When YNiAuZn (space group #160) (biaxially strained by +0.75% in the (0001) plane) is calculated with HSE06 (remark: without LO-TO splitting), the highest-frequency Γ mode without LO–TO splitting is 193 1/cm.

When CdZn2S2Se (space group #160) is calculated with PET-OMAD-S (machine-learned potential) (remark: without LO-TO splitting), the highest-frequency Γ mode without LO–TO splitting is 318 1/cm.

We ran r2SCAN on orthorhombic lanthanum yttriate (pressurized to 3 GPa) (remark: without LO-TO splitting) and found that its highest-frequency Γ mode without LO–TO splitting is 623 1/cm.

We ran PET-OMat-S (machine-learned potential) on La2GaSi2 (space group #127) (remark: without LO-TO splitting) and found that its highest-frequency Γ mode without LO–TO splitting is 382 1/cm.

When MoPt3Al2 (space group #123) (at the lattice parameters of MoRu3Al2) is calculated with PBEsol (remark: without LO-TO splitting), the highest-frequency Γ mode without LO–TO splitting is 369 1/cm.

When Ba2SrCdS4 (space group #65) is calculated with PBEsol (remark: without LO-TO splitting), the highest-frequency Γ mode without LO–TO splitting is 263 1/cm.

When SrMg2Si2O7 (space group #44) is calculated with MACE-MPA-0 (machine-learned potential) (remark: without LO-TO splitting), the highest-frequency Γ mode without LO–TO splitting is 832 1/cm.

We ran r2SCAN on Mn2Ge (space group P63/mmc) (-0.5% biaxial strain in the (0001) plane) (remark: without LO-TO splitting) and found that its highest-frequency Γ mode without LO–TO splitting is 283 1/cm.

We ran PBEsol on chalcopyrite copper gallium ditelluride (+3% [110] uniaxial strain, lateral dimensions fixed) (remark: without LO-TO splitting) and found that its highest-frequency Γ mode without LO–TO splitting is 199 1/cm.

We ran PBEsol on dipotassium cyanamide (space group #12) (remark: without LO-TO splitting) and found that its highest-frequency Γ mode without LO–TO splitting is 2011 1/cm.

We ran HSE06+D3(BJ) on AgBrCl (space group #11) (+2% [010] uniaxial strain, lateral dimensions fixed) (remark: without LO-TO splitting) and found that its highest-frequency Γ mode without LO–TO splitting is 236 1/cm.

When Zr5Ir (space group Cmmm) (on the lattice of Nb5Ir) is calculated with PET-OMat-S (machine-learned potential) (remark: without LO-TO splitting), the highest-frequency Γ mode without LO–TO splitting is 239 1/cm.

When HfZrTiO6 (space group #156) is calculated with rVV10 (remark: without LO-TO splitting), the highest-frequency Γ mode without LO–TO splitting is 564 1/cm.

When In3BP3Sb (space group #156) (at the lattice parameters of Ga3BP3Sb) is calculated with PBEsol (remark: without LO-TO splitting), the highest-frequency Γ mode without LO–TO splitting is 590 1/cm.

We ran HSE06 on MgCd2S2Te (space group #156) (biaxially strained by +4.5% in the (0001) plane) (remark: without LO-TO splitting) and found that its highest-frequency Γ mode without LO–TO splitting is 296 1/cm.

We ran PBEsol on Y2AgGa (space group #123) (remark: without LO-TO splitting) and found that its highest-frequency Γ mode without LO–TO splitting is 156 1/cm.

We ran r2SCAN on NaLuSb2O6 (space group #146) (remark: without LO-TO splitting) and found that its highest-frequency Γ mode without LO–TO splitting is 689 1/cm.

When Ag2ScGaSSe3 (space group P1) is calculated with PBEsol (remark: without LO-TO splitting), the highest-frequency Γ mode without LO–TO splitting is 350 1/cm.

When Ba2BiSbO6 (space group C2/m) is calculated with PBEsol (remark: without LO-TO splitting), the highest-frequency Γ mode without LO–TO splitting is 655 1/cm.

When Sc2HfN3 (space group #164) is calculated with PET-OMat-S (machine-learned potential) (remark: without LO-TO splitting), the highest-frequency Γ mode without LO–TO splitting is 546 1/cm.

We ran PBEsol on Mg3Au2Zn (space group #123) (remark: without LO-TO splitting) and found that its highest-frequency Γ mode without LO–TO splitting is 280 1/cm.

When mercury oxide (space group #160) (at the lattice parameters of CdO) is calculated with PET-OMAD-S (machine-learned potential) (remark: without LO-TO splitting), the highest-frequency Γ mode without LO–TO splitting is 395 1/cm.

We ran PBEsol on Cu7Si (space group #225) (uniaxial strain ∥ [110]: +0.5%) (remark: without LO-TO splitting) and found that its highest-frequency Γ mode without LO–TO splitting is 288 1/cm.

We ran r2SCAN+rVV10 on SnGeO2 (space group P4mm) (-4.5% biaxial strain in the (001) plane, other dimensions held) (remark: without LO-TO splitting) and found that its highest-frequency Γ mode without LO–TO splitting is 588 1/cm.

When HfSnTe4 (space group #156) is calculated with HSE06+D3(BJ) (remark: without LO-TO splitting), the highest-frequency Γ mode without LO–TO splitting is 215 1/cm.

When Y3CuSnS7 (space group #173) (+3% equibiaxial strain in (0001), other strain components zero) is calculated with PBEsol (remark: without LO-TO splitting), the highest-frequency Γ mode without LO–TO splitting is 375 1/cm.

We ran PBEsol on TiRuIrGa (space group #216) (remark: without LO-TO splitting) and found that its highest-frequency Γ mode without LO–TO splitting is 248 1/cm.

When Ra3Sr3Te2O4 (space group P-1) is calculated with PET-MAD-S 1.6 (machine-learned potential) (remark: without LO-TO splitting), the highest-frequency Γ mode without LO–TO splitting is 425 1/cm.

We ran PET-OMat-S (machine-learned potential) on MoRuSi (space group I4mm) (remark: without LO-TO splitting) and found that its highest-frequency Γ mode without LO–TO splitting is 366 1/cm.

When SrCuAs (space group #194) is calculated with r2SCAN (remark: without LO-TO splitting), the highest-frequency Γ mode without LO–TO splitting is 198 1/cm.

When Cd3Zn2Se2Te3 (space group #44) (+2% equibiaxial strain in (010), other strain components zero) is calculated with Stillinger-Weber (force field) (remark: without LO-TO splitting), the highest-frequency Γ mode without LO–TO splitting is 295 1/cm.

We ran PET-OMAD-S (machine-learned potential) on MoRh (space group #123) (remark: without LO-TO splitting) and found that its highest-frequency Γ mode without LO–TO splitting is 201 1/cm.